At the transition-state theory on r2SCAN+rVV10 (no better than guessing on published processes) level, the initial uptake of bis(tert-butylimido)bis(dimethylamido)molybdenum after the inhibitor bis(dimethylamino)dimethylsilane (100 Pa; a full layer wherever it stays) on clean Mo(110) vs. amorphous SiO2 with 4.1 OH/nm² (10 Pa precursor partial pressure) (remark: this method missed its lab check on sticking probabilities; first steps on ideal surfaces, not a film's selectivity; one patch of a glass that a learned potential made; the slab has a lower form; this approach missed its lab check on selectivity; uptake on Mo(110) is rough; uptake on SiO2 is rough) shows a lg of the substrate-to-substrate uptake rate ratio, Mo(110) divided by SiO2, T = 150 °C of -26.4, a lg of the substrate-to-substrate uptake rate ratio, Mo(110) divided by SiO2, T = 250 °C of -21.1 and a lg of the substrate-to-substrate uptake rate ratio, Mo(110) divided by SiO2, T = 350 °C of -17.6.